First-principles data

We ran DFT-PBE on RuO2 (space group P42/mnm) and found that its formation energy from the elements is -1.05 eV/atom. Measurements on RuO2 (P42/mnm) find a formation enthalpy of -305 kJ/mol.

When AgMo (space group P4/nmm) is calculated with DFT (r2SCAN), the formation energy from the elements is 0.45 eV/atom.

When Zr$_{2}$CN (space group R3m) is calculated with DFT (r2SCAN), the formation energy from the elements is -1.08 eV/atom.

When TiRu2Al (space group P4/mmm) is calculated with DFT (r2SCAN), the formation energy from the elements is -0.84 eV/atom.

We ran PET-OMAD-S (machine-learned potential) on cubic rubidium telluride and found that its formation energy from the elements is -0.98 eV/atom.

When HfTi2C3 (space group P-3m1) is calculated with AM05, the formation energy from the elements is -0.87 eV/atom.

We ran LAK on AlInSb$_{2}$ (space group P-4m2) and found that its formation energy from the elements is -0.28 eV/atom.

We ran SCAN on TiZrVN$_{3}$ (space group I4mm) (remark: doubtful: it includes the strain energy of another functional's geometry) and found that its formation energy from the elements is -1.65 eV/atom.

We ran PET-OMAD-S (machine-learned potential) on CuAu-ordered GaInSb$_{2}$ and found that its formation energy from the elements is -0.09 eV/atom.

When half-Heusler InLiGe (space group F-43m) is calculated with SCAN, the formation energy from the elements is -0.31 eV/atom.

When A15 trivanadium silicide is calculated with LAK (remark: doubtful: it includes the strain energy of another functional's geometry), the formation energy from the elements is -0.46 eV/atom. Experiment gives it a formation enthalpy of -154.9 kJ/mol, or -0.4014 eV/atom (cubic).

When VNb$_{2}$B$_{6}$ (space group R-3m) is calculated with DFT-PBE, the formation energy from the elements is -0.71 eV/atom.

When Cu$_{2}$AgGe (space group Fm-3m) is calculated with MS2, the formation energy from the elements is 0.08 eV/atom.

We ran MACE-MPA-0 (machine-learned potential) on LaGa6 (space group Pm-3m) and found that its formation energy from the elements is 0.21 eV/atom.

We ran PET-MAD-S 1.6 (machine-learned potential) on HgCd$_{2}$La$_{3}$ (space group P-3m1) and found that its formation energy from the elements is -0.44 eV/atom.

We ran DFT-PBE on Ru$_{2}$AgNi (space group I4/mmm) (remark: doubtful: it includes the strain energy of another functional's geometry) and found that its formation energy from the elements is 0.51 eV/atom.

When ZnPb$_{2}$Te$_{3}$ (space group P-3m1) is calculated with DFT-PBEsol, the formation energy from the elements is -0.27 eV/atom.

When TiTaWAl5 (space group P4/mmm) is calculated with DFT-PBEsol, the formation energy from the elements is -0.22 eV/atom.

We ran DFT-PBEsol on Sn$_{2}$SrSi$_{2}$ (space group P-3m1) and found that its formation energy from the elements is -0.16 eV/atom.

We ran RPBE+D3 on SnCsP (space group P4/nmm) and found that its formation energy from the elements is -0.10 eV/atom.

We ran DFT (LDA) on SnAg$_{2}$Pd (space group Fm-3m) and found that its formation energy from the elements is -0.10 eV/atom.

When antiperovskite La3InN (space group Pm-3m) is calculated with RPBE, the formation energy from the elements is -0.89 eV/atom.

When cristobalite-like boron phosphate is calculated with DFT (LDA), the formation energy from the elements is -2.61 eV/atom.

We ran DFT (r2SCAN) on ZnMg$_{2}$O$_{3}$ (space group P-3m1) and found that its formation energy from the elements is -2.55 eV/atom.

We ran PET-OMat-S (machine-learned potential) on CdYGe (space group P6$_{3}$/mmc) and found that its formation energy from the elements is -0.46 eV/atom.

When beta-cristobalite silica (space group I-42d) is calculated with DFT-PBEsol, the formation energy from the elements is -2.89 eV/atom. Measurements on SiO2 (cristobalite) find a formation enthalpy of -909.5 kJ/mol (298 K, marked uncertain).

When Sb2AlP3 (space group I-4m2) is calculated with DFT-PBEsol, the formation energy from the elements is 0.14 eV/atom.

When W2PtAl5 (space group P4/mmm) is calculated with PET-MAD-S 1.6 (machine-learned potential), the formation energy from the elements is -0.17 eV/atom.

We ran DFT-PBEsol on AlWNbC (space group P6$_{3}$mc) and found that its formation energy from the elements is -0.33 eV/atom.

We ran DFT (LDA) on VMoC (space group I-4m2) and found that its formation energy from the elements is -0.24 eV/atom.

When defect chalcopyrite Al$_{2}$HgS$_{4}$ is calculated with PET-OMAD-S (machine-learned potential), the formation energy from the elements is -0.85 eV/atom.

We ran DFT (r2SCAN) on HfTa$_{3}$C$_{4}$ (space group I4/mmm) and found that its formation energy from the elements is -0.86 eV/atom.